{"compound": "tetragonal Ti3Cu4", "space_group": "I4/mmm, No. 139", "system": "point defect Cd_Ti (10-fold site), 1-in-15 replacement", "method": "SevenNet-0 (machine-learned potential)", "substitution energy [eV]": 0.66}
{"compound": "rhombohedral MgTi2C", "space_group": "R-3m, No. 166", "system": "point defect N_C, 1-in-7 replacement", "method": "DFT (PBEsol)", "substitution energy [eV]": -2.03}
{"compound": "BaAu2Ga2", "space_group": "I4/mmm", "system": "(100) surface, 4.5 Å film", "method": "DFT (PBEsol)", "density of states within about 0.2 eV of the Fermi energy [states/eV per atom]": 0.688}
{"compound": "trigonal Au7In3", "space_group": "P-3c1, No. 165", "system": "point defect Hg_Au (next to 7 Au and 3 In), 1-in-42 replacement", "method": "revTPSS", "remark": "doubtful: it includes the strain energy of another functional's geometry", "substitution energy [eV]": 0.47}